{"compound": "B4 Co11 Er3", "space_group": "P6/mmm, No. 191", "method": "r2SCAN", "remark": "4f moments left out", "log moment slope with log volume": 1.30, "hydrostatic bulk modulus [GPa]": 185}
{"compound": "Cr1 Pd9 Sc2", "space_group": "P4/mmm, No. 123", "method": "r2SCAN", "log moment slope with log volume": 0.56, "hydrostatic bulk modulus [GPa]": 160}
{"compound": "La2 O7 Rh2", "space_group": "Fd-3m, No. 227", "method": "r2SCAN", "log moment slope with log volume": 0.06, "hydrostatic bulk modulus [GPa]": 189}
{"compound": "Co1 V10", "space_group": "C2/m, No. 12", "method": "r2SCAN", "log moment slope with log volume": 11.5, "hydrostatic bulk modulus [GPa]": 180}
{"compound": "Co2 Ga1 Pr1", "space_group": "P2/m, No. 10", "method": "r2SCAN", "remark": "4f moments left out", "log moment slope with log volume": 1.22, "hydrostatic bulk modulus [GPa]": 82.3}
{"compound": "Mg2Co2Ge", "space_group": "P4/mbm", "method": "r2SCAN", "log moment slope with log volume": 1.99, "hydrostatic bulk modulus [GPa]": 90.6}
{"compound": "Co4 Sc3 Si4", "space_group": "Immm, No. 71", "method": "r2SCAN", "log moment slope with log volume": 3.49, "hydrostatic bulk modulus [GPa]": 127}
{"compound": "As2 Co1 Sc2", "space_group": "P6₃/mmc, No. 194", "method": "r2SCAN", "log moment slope with log volume": 1.28, "hydrostatic bulk modulus [GPa]": 99.6}